Calculated properties

compound & case & theory & remark & result \\
\hline
Si dangling bond (backed by two Si and one O) with added SH near the interface of HfO2/SiO2 on Si(001) & d = 0.6 Å into Si, interface 1: upper Si(001)/SiO2 & HSE06 & one site in one model; the site was built around H, so may be tight; a lower structure may be missing; not checked against measurements & passivation reaction energy (negative if exothermic) exchanging atoms with orthorhombic S8 and H2 molecules (Fermi level at mid-gap of Si) -1.44 eV; defect passivation energy with H2S as the reactant and 1/2 H2 as the byproduct (Fermi energy at the center of the silicon bandgap, negative if exothermic) -1.02 eV \\
Si dangling bond (backed by two Ge and one Si) with added SH near the interface of HfO2/SiO2 on Si0.75Ge0.25(001) strained to Si & 0.6 Å inside Si0.75Ge0.25 from its lower (001) interface with SiO2 (interface 4) & r2SCAN & one site in one model; the site was built around H, so may be tight; a lower structure may be missing; not checked against measurements & passivation reaction energy (negative if exothermic) exchanging atoms with orthorhombic S8 and H2 molecules (Fermi level at mid-gap of Si0.75Ge0.25) -0.87 eV; passivation reaction energy (negative if exothermic) from H2S, releasing 1/2 H2 (Fermi level at mid-gap of Si0.75Ge0.25) -0.59 eV \\
SiO2 on Si(001) (model 3) & Si dangling bond (backed by three Si, a centre of the Pb family) with added SH near the interface, 0.9 Å into the Si from interface 1 & HISS & one site in one model; the site was built around H, so may be tight; a lower structure may be missing; not checked against measurements & passivation reaction energy (negative if exothermic) exchanging atoms with orthorhombic S8 and H2 molecules (Fermi level at mid-gap of Si) -1.70 eV; defect passivation energy with H2S as the reactant and 1/2 H2 as the byproduct (Fermi energy at the center of the silicon bandgap, negative if exothermic) -1.20 eV \\
V_O + SH complex near the a-HfO2/a-In2O3 interface & 0.6 Å into the a-In2O3 from interface 1 & HISS & one site in one model; a lower structure may be missing; the passivant doesn't stay bonded at the defect; includes a wider rearrangement of the stack; not checked against measurements & passivation reaction energy (negative if exothermic) exchanging atoms with orthorhombic S8 and H2 molecules (Fermi level at mid-gap of amorphous In2O3) -1.77 eV; energy change on passivation from H2S, evolving 1/2 H2, with the Fermi level at midgap of amorphous In2O3 (exothermic < 0) -1.27 eV \\
V_O + SH complex near the a-Al2O3/a-InGaZnO4 interface & 0.6 Å into the a-Al2O3 from interface 1 & HISS & one site in one model; a lower structure may be missing; the passivant doesn't stay bonded at the defect; not checked against measurements & passivation reaction energy (negative if exothermic) exchanging atoms with orthorhombic S8 and H2 molecules (Fermi level at mid-gap of amorphous InGaZnO4) 0.82 eV; energy change on passivation from H2S, evolving 1/2 H2, with the Fermi level at midgap of amorphous InGaZnO4 (exothermic < 0) 1.31 eV \\